Q: What does DFT-PBEsol give for CaLaPbSn5 (Pmm2) (1 + 1 superlattice)?
A: The atomic volume is 26.6 Å^3/atom.

Q: What does DFT (r2SCAN) give for monoclinic V2WTiO8 (P2, No. 3) (1/1 superlattice)?
A: The atomic volume is 10.5 Å^3/atom.

Q: What does DFT-PBE give for trigonal Cd2Mn2AsPI2 (P3m1, No. 156) (1/1 superlattice)?
A: The atomic volume is 24.7 Å^3/atom.

Task: estimate the DFT-PBEsol result for triclinic Ti2ZrHfSi4 (P-1, No. 2) (2/2 superlattice).
Answer: atomic volume 15.8 Å^3/atom

Q: What does PET-OMat-S (machine-learned potential) give for hexagonal WTaN2 (P-6m2, No. 187)?
A: The atomic volume is 10.7 Å^3/atom.

Q: What does PET-OMat-S (machine-learned potential) give for trigonal GaAlN2 (P3m1, No. 156) (2/2 superlattice)?
A: The atomic volume is 11.2 Å^3/atom.

Q: What does PET-OMAD-S (machine-learned potential) give for monoclinic GaInSeS (Pm, No. 6) (1/1 superlattice)?
A: The atomic volume is 22.6 Å^3/atom.

Q: What does DFT-PBEsol give for AgCu3Ni2AlSn (Pmm2) (1 + 1 superlattice)?
A: The atomic volume is 13.1 Å^3/atom.